Crystal, Case, Method, Remark, Result
bond scission CH3CH2OH(a) → CH3CHOH(a) + H(a) on Ru(0001) with an ethylbenzene adlayer of 1.3 molecules/nm², "1.59 nm² cell, PhEt: ethylbenzene", rev-vdW-DF2, this method missed its lab check on clean surfaces' barriers, "activation barrier relative to the adsorbed reactant 0.80 eV; E_a of the reverse step, with the products adsorbed apart as the reference 0.93 eV"
the reaction cyclo[CH(SiI3)CHCHCHCH]* → (Cp)* + SiI3* on Si-terminated TiSi(210) (axes b < c < a), -, r2SCAN+rVV10//rev-vdW-DF2, "the same calculation in rev-vdW-DF2 missed its lab check; close to its periodic image, so may depend on the cell's size", "activation barrier relative to the adsorbed reactant 0.68 eV; apparent activation barrier, referenced to the gas-phase reactant -1.38 eV"
the reaction SiH3OC(CF3)(CHC(CF3)(O))* → SiH2OC(CF3)(CHC(CF3)(O))* + H* on Ir(211), -, optB88-vdW//rev-vdW-DF2, the same calculation in rev-vdW-DF2 missed its lab check; it probably has a faster way to split; the saddle is mainly another motion than the bond's breaking, "activation barrier relative to the adsorbed reactant 0.04 eV; apparent activation barrier, referenced to the gas-phase reactant -2.68 eV"
CH2CHC(C)O(ads) → CHCHC(C)O(ads) + H(ads) on the Mo(321) surface, -, RPBE//rev-vdW-DF2, -, activation barrier relative to the adsorbed reactant 0.61 eV
reaction Co(Me-amd)* → Co(CH3NC(CH2)NCH3)* + H* on Si-terminated CoSi2(111), "Me-amd: N,N'-dimethylacetamidinate", optB88-vdW//rev-vdW-DF2, the same calculation in rev-vdW-DF2 missed its lab check, activation barrier relative to the adsorbed reactant 1.74 eV
"surface reaction SiH3I_ads → SiH2I_ads + H_ads on NiSi(111), Ni/Si termination", -, r2SCAN+rVV10//rev-vdW-DF2, the same calculation in rev-vdW-DF2 missed its lab check; DFT didn't follow the whole path, "activation barrier relative to the adsorbed reactant 0.10 eV; apparent activation barrier, referenced to the gas-phase reactant -0.49 eV"
the reaction CCHCHC(C)CHC* → CCHCHCCHC* + C* on Rh(111), -, optB88-vdW//rev-vdW-DF2, "the same calculation in rev-vdW-DF2 missed its lab check; the saddle has no imaginary mode on a rigid slab; the barrier may be too low, as DFT didn't follow the whole path", activation barrier relative to the adsorbed reactant 1.19 eV
Ti(NH3)F3* dissociation into TiF3* and NH3* on the N/Ti-terminated TiN(100) surface, -, RPBE//rev-vdW-DF2, -, activation barrier relative to the adsorbed reactant 0.67 eV
reaction Ni(tmeda)* → Ni(CH3N(CH3)CH2CHN(CH3)CH3)* + H* on Si-terminated NiSi2(111), tmeda: tetramethylethylenediamine, r2SCAN+rVV10//rev-vdW-DF2, the same calculation in rev-vdW-DF2 missed its lab check, activation barrier relative to the adsorbed reactant 1.42 eV
reaction C2* → 2 C* on Si-terminated C49-TiSi2(021) (axes a < c < b), -, RPBE//rev-vdW-DF2, -, activation barrier relative to the adsorbed reactant 1.02 eV
CH2CHCHO(ads) → CHCHCHO(ads) + H(ads) on the Cu(111) surface, -, r2SCAN+rVV10//rev-vdW-DF2, the same calculation in rev-vdW-DF2 missed its lab check, "activation barrier relative to the adsorbed reactant 1.33 eV; apparent activation barrier, referenced to the gas-phase reactant 0.02 eV"
reaction Al(CH3CH(CH2)CH3)3* → Al(CH3CH(CH2)CH3)2* + CH3CH(CH2)CH3* on Al-terminated θ-CuAl2(001) precovered with 21.9 Cu per nm², 1.83 nm² of surface per periodic cell, optB88-vdW//rev-vdW-DF2, the same calculation in rev-vdW-DF2 missed its lab check on clean surfaces' barriers; the layer has a lower arrangement that the search missed; the layer is metastable, "activation barrier relative to the adsorbed reactant 0.24 eV; apparent activation barrier, referenced to the gas-phase reactant -2.09 eV"